Computed values

4-atom Ag cluster on hydroxylated monoclinic HfO2(-111), with 2.3 terminal OH and 2.3 bridging OH per nm², best structure from the search, no reaction with the substrate / HSE06+D3(BJ)//r2SCAN+rVV10 (remark: the same calculation in r2SCAN+rVV10 missed its lab check) / energy gain per atom on clustering of isolated adatoms (positive if clustering is favourable) 1.02 eV / cluster binding energy per atom with respect to atoms in vacuum (> 0 if bound) 1.75 eV / splitting energy into 2-atom + 2-atom adsorbed clusters 0.56 eV
Mg_6/ML-MoSe2 (ML = monolayer), best structure from the search, no reaction with the substrate / GGA-PBEsol (remark: the same calculation in r2SCAN+rVV10 missed its lab check; a larger cell may hold a lower, longer shape; rests on an intact structure that is metastable against reacting with the surface) / energy gain per atom on clustering of isolated adatoms (positive if clustering is favourable) 0.45 eV / reaction energy for cluster(N) → cluster(N−1) + isolated adatom, all adsorbed 0.49 eV / formation energy per atom with respect to bulk metal 0.83 eV / cluster binding energy per atom with respect to atoms in vacuum (> 0 if bound) 0.89 eV / splitting energy into 4-atom + 2-atom adsorbed clusters 0.82 eV / splitting energy into 3-atom + 3-atom adsorbed clusters 0.62 eV
a 4-atom In cluster on bare rutile TiO2(110), lowest form found, unreacted with the surface / HSE06+D3(BJ)//r2SCAN+rVV10 (remark: the same calculation in r2SCAN+rVV10 missed its lab check; a larger cell may hold a lower, longer shape; the program warned about an electronic state; depends on the slab's thickness) / energy gain per atom on clustering of isolated adatoms (positive if clustering is favourable) -0.15 eV / cluster binding energy per atom with respect to atoms in vacuum (> 0 if bound) 2.24 eV / splitting energy into 2-atom + 2-atom adsorbed clusters -0.43 eV
Fe_3/β-Si3N4(10-10), NH2 density 4.5 nm⁻², NH density 4.5 nm⁻², best structure from the search, no reaction with the substrate / GGA-PBEsol (remark: the same calculation in r2SCAN+rVV10 missed its lab check; may include a change of the surface itself; an atom lies within the surface; rests on an intact structure that is metastable against reacting with the surface; the flat form isn't level) / energy gain per atom on clustering of isolated adatoms (positive if clustering is favourable) 1.80 eV / reaction energy for cluster(N) → cluster(N−1) + isolated adatom, all adsorbed 3.05 eV / formation energy per atom with respect to bulk metal 2.67 eV / cluster binding energy per atom with respect to atoms in vacuum (> 0 if bound) 2.99 eV
cobalt cluster (n = 3) on a bare RuAl(110) substrate, best structure from the search, no reaction with the substrate / GGA-PBEsol (remark: the same calculation in r2SCAN+rVV10 missed its lab check) / energy gain per atom on clustering of isolated adatoms (positive if clustering is favourable) 0.13 eV / reaction energy for cluster(N) → cluster(N−1) + isolated adatom, all adsorbed 0.42 eV / formation energy per atom with respect to bulk metal 0.97 eV / cluster binding energy per atom with respect to atoms in vacuum (> 0 if bound) 4.85 eV
a 5-atom Sb cluster on TiN(111), with a full layer of F in the places of the next N, lowest form found, unreacted with the surface / RPBE (remark: the same calculation in r2SCAN+rVV10 missed its lab check; rests on an intact structure that is metastable against reacting with the surface; an idealized termination) / energy gain per atom on clustering of isolated adatoms (positive if clustering is favourable) 1.96 eV / reaction energy for cluster(N) → cluster(N−1) + isolated adatom, all adsorbed 1.32 eV
a 2-atom Re cluster on monolayer 1T-PtSe2, lowest form found, unreacted with the surface / rev-vdW-DF2 (remark: the same calculation in r2SCAN+rVV10 missed its lab check; rests on an intact structure that is metastable against reacting with the surface) / energy gain per atom on clustering of isolated adatoms (positive if clustering is favourable) 1.05 eV / reaction energy for cluster(N) → cluster(N−1) + isolated adatom, all adsorbed 2.11 eV / formation energy per atom with respect to bulk metal 4.53 eV / cluster binding energy per atom with respect to atoms in vacuum (> 0 if bound) 3.56 eV
a 3-atom Rh cluster on Mo(110), with half a layer of O in threefold hollows (2×1), lowest form found, including any reaction with the surface / r2SCAN+rVV10 (remark: this method missed its lab check; may include a change of the surface itself; it reacts with the surface, and a lower structure may well be missing) / energy gain per atom on clustering of isolated adatoms (positive if clustering is favourable) 0.40 eV
a 5-atom Pd cluster on Pt(111), lowest form found, unreacted with the surface / r2SCAN+rVV10 (remark: this method missed its lab check; the program warned about an electronic state) / energy gain per atom on clustering of isolated adatoms (positive if clustering is favourable) 0.23 eV / reaction energy for cluster(N) → cluster(N−1) + isolated adatom, all adsorbed 0.40 eV / cluster binding energy per atom with respect to atoms in vacuum (> 0 if bound) 4.01 eV / splitting energy into 3-atom + 2-atom adsorbed clusters 0.56 eV
Nb_2 adsorbed on F-covered α-cristobalite SiO2(101) (4.9 F/nm²), best structure from the search, no reaction with the substrate / GGA-PBEsol (remark: the same calculation in r2SCAN+rVV10 missed its lab check; rests on an intact structure that is metastable against reacting with the surface; the flat form isn't level) / energy gain per atom on clustering of isolated adatoms (positive if clustering is favourable) 2.80 eV / reaction energy for cluster(N) → cluster(N−1) + isolated adatom, all adsorbed 5.60 eV / formation energy per atom with respect to bulk metal 4.49 eV
Zn_6 cluster on the clean Ta-terminated θ-TaN(0001) surface, best structure from the search, no reaction with the substrate / GGA-PBEsol (remark: the same calculation in r2SCAN+rVV10 missed its lab check; a larger cell may hold a lower, longer shape) / energy gain per atom on clustering of isolated adatoms (positive if clustering is favourable) 0.07 eV / reaction energy for cluster(N) → cluster(N−1) + isolated adatom, all adsorbed 0.15 eV / formation energy per atom with respect to bulk metal -0.55 eV / cluster binding energy per atom with respect to atoms in vacuum (> 0 if bound) 2.13 eV / splitting energy into 4-atom + 2-atom adsorbed clusters 0.43 eV / splitting energy into 3-atom + 3-atom adsorbed clusters 0.43 eV
Fe2 adsorbed on single-layer 1T-SnS2, lowest-energy isomer located, incl. any surface reaction / HSE06+D3(BJ)//r2SCAN+rVV10 (remark: the same calculation in r2SCAN+rVV10 missed its lab check; an atom lies within the surface; it reacts with the surface, and a lower structure may well be missing; its magnetic state differs between methods) / energy gain per atom on clustering of isolated adatoms (positive if clustering is favourable) 0.15 eV / cluster binding energy per atom with respect to atoms in vacuum (> 0 if bound) 3.02 eV
adsorbed Nb cluster of size n = 3 on Ta(110), best structure from the search, no reaction with the substrate / r2SCAN+rVV10 (remark: this method missed its lab check) / energy gain per atom on clustering of isolated adatoms (positive if clustering is favourable) 0.42 eV / reaction energy for cluster(N) → cluster(N−1) + isolated adatom, all adsorbed 0.70 eV / formation energy per atom with respect to bulk metal 0.53 eV / cluster binding energy per atom with respect to atoms in vacuum (> 0 if bound) 6.23 eV